At the DFT-r2SCAN level, tetragonal VMoRu2 in #123 shows a formation energy per atom of -0.12 eV/atom.

At the r2SCAN+rVV10 level, monoclinic ScGeTe3 in #11 shows an average atomic basin volume of scandium from Bader analysis of 11.8 Å³, an average atomic basin volume of germanium from Bader analysis of 19.2 Å³ and an average atomic basin volume of tellurium from Bader analysis of 38.3 Å³.

At the DFT-r2SCAN level, tetragonal NaBiF4 in #123 shows a formation energy per atom of -2.75 eV/atom.

At the DFT-r2SCAN level, Mg4Pd5Sb4 in R3m shows an ε_2 at 0.5 eV excluding the intraband (Drude) term of 62, an ε_2 at 0.75 eV excluding the intraband (Drude) term of 33, an ε_2 at 1 eV excluding the intraband (Drude) term of 16, an ε_2 at 1.25 eV excluding the intraband (Drude) term of 7.1, an ε_2 at 1.5 eV excluding the intraband (Drude) term of 4.0 and an ε_2 at 2 eV excluding the intraband (Drude) term of 2.3.

At the r2SCAN+U+rVV10 level, monoclinic RbAgCoCl6 in #5 shows a closest Co–Cl contact distance of 2.43 Å, a closest Ag–Cl contact distance of 2.49 Å and a closest Rb–Cl contact distance of 3.22 Å.

According to DFT-r2SCAN, ScRhPd2 in P4/mmm has an EFG V_zz (Sc) of 0.42 ×10²¹ V/m², a quadrupole asymmetry parameter for scandium of 0.00, a size of the Sc NMR quadrupolar coupling C_Q of 2.24 MHz, a position of the highest-frequency peak in the scandium NQR spectrum of 0.480 MHz, an EFG V_zz (Rh) of -4.01 ×10²¹ V/m² and a quadrupole asymmetry parameter for rhodium of 0.00.

According to DFT-r2SCAN, orthorhombic La6Co2Ga in #71 has a mean Bader charge on lanthanum atoms of 0.73 e, a mean Bader charge on cobalt atoms of -1.44 e and a mean Bader charge on gallium atoms of -1.53 e.

According to r2SCAN+rVV10, triclinic C11H13FN2O5 in #2 has a number of 2p electrons per carbon atom in filled states of 2.5, a centre of gravity of the occupied C 2p states with respect to the top of the valence band of -5.22 eV, a number of 1s electrons per hydrogen atom in filled states of 0.6, a centre of gravity of the occupied H 1s states with respect to the top of the valence band of -5.58 eV, a number of 2p electrons per oxygen atom in filled states of 4.6 and a centre of gravity of the occupied O 2p states with respect to the top of the valence band of -3.37 eV.

At the DFT-r2SCAN level, monoclinic Ce2PuN2Te2 in #12 shows a local magnetic moment on Ce of 0.75 μB, a local magnetic moment on Pu of 3.87 μB, a local magnetic moment on N of -0.13 μB and a local magnetic moment on Te of -0.06 μB.

At the DFT-r2SCAN level, tetragonal Mg2Au2Sb in #127 shows a closest Mg–Au contact distance of 2.80 Å and a closest Au–Sb contact distance of 3.02 Å.

At the r2SCAN+rVV10 level, 193Ir Mössbauer spectroscopy of monoclinic IrVSe4 in #8 shows an iridium isomer shift referenced to metallic iridium of -0.49 mm/s.

At the DFT-r2SCAN level, Ca2InSn in P4/mmm shows an average atomic basin volume of calcium from Bader analysis of 15.4 Å³, an average atomic basin volume of indium from Bader analysis of 37.7 Å³ and an average atomic basin volume of tin from Bader analysis of 42.4 Å³.

At the DFT-r2SCAN level, Mg7SiN6 in Ibam shows a hole effective mass along the c axis of 0.96 m0, a b-axis hole mass m_h,b of 1.2 m0 and an effective mass of holes in the a direction of 2.4 m0.

According to DFT-r2SCAN, monoclinic Sr2MgMoO6 in #12 has an electron effective mass m* of 1.30 m0.

According to DFT-HSE06, monoclinic B3AsO6 in #5 has a calculated E_g of 6.15 eV.

At the DFT-r2SCAN level, orthorhombic W2Pd3Pt in #25 shows a reflectivity for light of wavelength 450 nm of 57 %, a reflectivity for light of wavelength 550 nm of 56 %, a reflectivity for light of wavelength 633 nm of 57 % and a reflectivity for light of wavelength 650 nm of 57 %.

According to r2SCAN+U, orthorhombic Fr2LiMnO4 in #36 has a mean-field estimate of the ordering temperature of 1.4 K, a Curie-Weiss temperature θ_CW of -0.50 K, a bandwidth of the spin-wave dispersion of 0.60 meV, a maximum magnon velocity of 0.30 km/s and a magnon velocity (minimum) of 0.02 km/s.

At the r2SCAN+rVV10 level, rhombohedral KPaS3 in #148 shows an electron effective mass in the ab plane of 19 m0.

At the r2SCAN+rVV10 level, orthorhombic Rb3SbSe4 in #62 shows an average atomic basin volume of rubidium from Bader analysis of 29.8 Å³, an average atomic basin volume of antimony from Bader analysis of 22.3 Å³ and an average atomic basin volume of selenium from Bader analysis of 43.1 Å³.

At the DFT-r2SCAN level, monoclinic KSrCuH4 in #11 shows a conduction-band density-of-states effective mass of 1.7 m0, a 300 K effective density of conduction-band states N_C of 5.5e+19 per cm³, a splitting between the lowest and second-lowest conduction bands of 0.15 eV, a hole effective mass of 6.2 m0, a hole DOS effective mass of 11 m0 and an effective DOS N_v (T = 300 K) of 8.9e+20 per cm³.

According to DFT-r2SCAN, monoclinic ordered CoGe0.5Si0.5 in #4 has a small-sphere absorption in water over the 400–700 nm range of 12 μm²/μm³ and a small-sphere absorption in water over the 700–1350 nm range of 4.3 μm²/μm³.

According to r2SCAN+rVV10, monoclinic Y6GeAs2Te3 in #12 has a L* of 63, a CIE a* of 3, a b* value of -2 and a chroma C* of 3.

According to DFT-r2SCAN, NbVW2 in Immm has a formation energy per atom of -0.04 eV/atom.

At the r2SCAN+rVV10 level, TlAuSnTe2 in P2/c shows a N_6s(E_F) of Tl in states/(eV·Tl atom) of 0.030, a N_6p(E_F) of Tl in states/(eV·Tl atom) of 0.026, a N_5d(E_F) of Au in states/(eV·Au atom) of 0.023, a N_5s(E_F) of Sn in states/(eV·Sn atom) of 0.052, a N_5p(E_F) of Sn in states/(eV·Sn atom) of 0.049 and a N_5s(E_F) of Te in states/(eV·Te atom) of 0.003.

According to DFT-r2SCAN, tetragonal ScRu5Al4 in #123 has a number of 3d electrons per scandium atom in filled states of 1.8, an occupied Sc 3d band center relative to the Fermi level of -1.90 eV, a number of 4d electrons per ruthenium atom in filled states of 7.6, an occupied Ru 4d band center relative to the Fermi level of -2.00 eV, a number of 3p electrons per aluminum atom in filled states of 2.0 and an occupied Al 3p band center relative to the Fermi level of -3.57 eV.

At the r2SCAN+rVV10 level, monoclinic Rb2KInBr4 in #10 shows a conduction-band density-of-states effective mass of 0.69 m0, a 300 K effective density of conduction-band states N_C of 1.5e+19 per cm³, a splitting between the lowest and second-lowest conduction bands of 0.75 eV, a hole effective mass of 4.2 m0, a hole DOS effective mass of 5.9 m0 and an effective DOS N_v (T = 300 K) of 3.6e+20 per cm³.

At the DFT-r2SCAN level, rhombohedral Li8CeS6 in #148 shows a m_h (∥ ab) of 3.0 m0 and a hole effective mass along the c axis of 3.5 m0.

According to DFT-r2SCAN, tetragonal SrCuAs2 in #129 has a L* of 78, a CIE a* of 10, a b* value of 25 and a chroma C* of 27.

According to DFT-r2SCAN, orthorhombic Li2La2Ge3 in #63 has an elastic shear modulus of 45.9 GPa, an elastic modulus of 111 GPa, a ν of 0.20, a theoretical density of 5.56 g/cm^3, a bulk modulus B of 62.1 GPa and a universal anisotropy of 0.30.

At the r2SCAN+U+rVV10 level, Mg2NiBr6 in C2/m shows a calculated E_g of 2.76 eV.

According to DFT-HSE06, monoclinic Ca2CrHfO6 in #14 has a calculated direct gap E_g^dir of 2.55 eV and a calculated band gap including spin-orbit coupling of 2.28 eV.

At the DFT-HSE06 level, tetragonal RbFeCoAs2 in #119 shows a calculated E_g of 0.17 eV.